compound, space group, case, functional, remark, work function Φ [eV]
(110) FeNi₂ surface, I4/mmm, 8.7 Å thick layer, DFT (PBEsol), -, 4.80
(10-11) Zr₅C₄ surface, R-3m, 11.5 Å thick layer, HSE06 hybrid DFT, -, 3.24
InSbGeTe₄, -, "point defect Cd_In in a sheet, substitution level 1/4", DFT (PBEsol), doubtful, 4.77
Sc3PtGa2Al3, P-62m, "(10-10) surface, 17.3 Å film", r2SCAN+D3(BJ)-ATM, -, 3.76
NdCoSi3, I4mm, "(100) surface, 6.1 Å film", DFT (PBEsol), -, 4.07
(001) NbVSi surface, Pnma, 3.9 Å thick layer, HSEsol, -, 4.34
(001) Mo₂PtPd₆ surface, C2/m, 11.6 Å thick layer, TM, -, 4.92
ZrPd2Sb, P63/mmc, "(10-10) surface, 7.7 Å film", BEEF-vdW, -, 4.15
(110) LiBi surface, P4/mmm, 16.5 Å thick layer, optB86b-vdW, -, 3.95
Rh₄Ni₅, -, "(100) surface slab, ~8 Å slab cut parallel to {110} of the cubic parent structure, with Fe occupying the outermost Ni sites", HSE06 hybrid DFT, doubtful, 4.01
BaYCo4P4, P4/mmm, "(101) surface, 10.6 Å film", DFT (PBEsol), -, 4.49
(11-20) Ni₃Ag₃Sn₂ surface, R-3m, 4.3 Å thick layer, r2SCAN meta-GGA, -, 4.25